Within ωB97M-V//r²SCAN+rVV10, the reaction O-H* + O-AlMe2* → (O)2AlMe* + CH4 (later ligand exchange; following O-H* + AlMe3 → O-AlMe2* + CH4; the grafted Al is bonded to one O and one OH of the surface) on hexagonal La2O3(0001) hydroxylated to 10.0 OH/nm² (1.20 nm² cell) (remark: not checked against measurements) is found to have a reaction energy (to the separated products, at the best site found) of -0.30 eV.
a Ga dangling bond (backed by three N) with Ge in place of the Ga near the interface of Si3N4 on the polar faces of GaN (0.6 Å into the GaN from interface 1, the Ga face, (0001), of GaN against Si3N4) was studied in HSE06 hybrid DFT (remark: one site in one model; this method missed its lab check), where its isotropic Ge-73 hyperfine coupling of the atom with the most spin (charge state +1) equals -348.5 MHz.